Simulation summary

| compound | symmetry | functional | result | experimental value |
|---|---|---|---|---|
| HfMn2B4 | Immm | r2SCAN meta-GGA | volumetric mass density 8.53 g cm⁻³; energy relative to competing phases 97 meV atom⁻¹; E_coh per atom 6.00 eV/atom; D(EF) 0.27 per eV per atom | - |
| Ca2HfN2H | P-3m1 | r2SCAN meta-GGA | volumetric mass density 5.86 g cm⁻³; energy relative to competing phases 91 meV atom⁻¹; E_coh per atom 5.03 eV/atom; D(EF) 0.25 per eV per atom | - |
| BaP4S | P21/m, No. 11 | r2SCAN meta-GGA | volumetric mass density 3.26 g cm⁻³; energy relative to competing phases 168 meV atom⁻¹; E_coh per atom 3.73 eV/atom; D(EF) 0.02 per eV per atom | - |
| ClPSi | R3m, No. 160 | r2SCAN+rVV10 | volumetric mass density 2.32 g cm⁻³; energy relative to competing phases 18 meV atom⁻¹; E_coh per atom 3.93 eV/atom | - |
| F6LiP | R-3, No. 148 | r2SCAN meta-GGA | volumetric mass density 2.95 g cm⁻³; energy relative to competing phases -73 meV atom⁻¹; E_coh per atom 4.24 eV/atom | density = 2.84 g/cm³ |
| TaSeCl3 | Cmce | r2SCAN+rVV10 | volumetric mass density 4.73 g cm⁻³; energy relative to competing phases 86 meV atom⁻¹; E_coh per atom 4.33 eV/atom | - |
| La2NBr3 | Ibam | r2SCAN meta-GGA | volumetric mass density 5.30 g cm⁻³; energy relative to competing phases 22 meV atom⁻¹; E_coh per atom 4.99 eV/atom | - |
| cubic CdO2 | Pa-3, No. 205 | r2SCAN+rVV10 | volumetric mass density 6.47 g cm⁻³; energy relative to competing phases 176 meV atom⁻¹; E_coh per atom 3.06 eV/atom | - |
| Al6O16Sr4W | I-4, No. 82 | r2SCAN meta-GGA | volumetric mass density 3.71 g cm⁻³; energy relative to competing phases 12 meV atom⁻¹; E_coh per atom 6.26 eV/atom | - |
| Cl2Se2Zr | C2/m, No. 12 | r2SCAN+rVV10 | volumetric mass density 4.28 g cm⁻³; energy relative to competing phases -9 meV atom⁻¹; E_coh per atom 4.39 eV/atom | - |
| CuZn | P213, No. 198 | DFT (PBEsol) | volumetric mass density 8.47 g cm⁻³; D(EF) 0.30 per eV per atom | CuZn (zhanghengite, Pm-3m): density = 8.32 g/cm³ (calculated from X-ray cell) |
| In2Th | P6/mmm, No. 191 | DFT (PBE) | volumetric mass density 9.39 g cm⁻³; energy relative to competing phases 79 meV atom⁻¹; E_coh per atom 3.92 eV/atom; D(EF) 0.59 per eV per atom | - |
| SrMgIn | Pnma | r2SCAN meta-GGA | volumetric mass density 4.11 g cm⁻³; energy relative to competing phases 9 meV atom⁻¹; E_coh per atom 2.39 eV/atom; D(EF) 0.70 per eV per atom | - |
| Ag2GaHo | F-43m, No. 216 | r2SCAN meta-GGA | volumetric mass density 9.70 g cm⁻³; D(EF) 0.371 per eV per atom | - |
| YbCoH3 | Pm-3m | r2SCAN meta-GGA | volumetric mass density 9.05 g cm⁻³; energy relative to competing phases 2 meV atom⁻¹; E_coh per atom 3.28 eV/atom | - |
| BiPbPt2 | P-6m2, No. 187 | r2SCAN meta-GGA | volumetric mass density 14.74 g cm⁻³; energy relative to competing phases 1 meV atom⁻¹; E_coh per atom 4.41 eV/atom; D(EF) 0.42 per eV per atom | - |
| BBeH6Li | P1, No. 1 | DFT (PBE) | volumetric mass density 0.49 g cm⁻³; energy relative to competing phases 79 meV atom⁻¹; E_coh per atom 2.96 eV/atom | - |
| Ge4Li2Sb3 | R-3m, No. 166 | DFT (PBEsol) | volumetric mass density 5.95 g cm⁻³; D(EF) 0.40 per eV per atom | - |
| Ba2MgS4Zn | Cm, No. 8 | r2SCAN+rVV10 | volumetric mass density 4.05 g cm⁻³; energy relative to competing phases 38 meV atom⁻¹ | - |
| Na2AuAs | Cmcm | r2SCAN meta-GGA | volumetric mass density 5.89 g cm⁻³; energy relative to competing phases -76 meV atom⁻¹; E_coh per atom 2.70 eV/atom | - |
| BaCaN4Ti2 | P4mm, No. 99 | r2SCAN meta-GGA | volumetric mass density 4.63 g cm⁻³; energy relative to competing phases 49 meV atom⁻¹; E_coh per atom 5.61 eV/atom | - |
| A15 IrMo3 | - | DFT (PBEsol) | volumetric mass density 13.23 g cm⁻³; D(EF) 1.22 per eV per atom | - |
| CsCl-type AgBr | - | r2SCAN meta-GGA | volumetric mass density 6.88 g cm⁻³; energy relative to competing phases 180 meV atom⁻¹; E_coh per atom 2.38 eV/atom | AgBr (Fm-3m): density = 6.476 g/cm³, cohesive energy = 496.8 kJ/mol (enthalpy of atomisation at 298 K) |
| BrClSi | P21/m, No. 11 | r2SCAN+D4 | volumetric mass density 2.62 g cm⁻³; energy relative to competing phases 61 meV atom⁻¹ | - |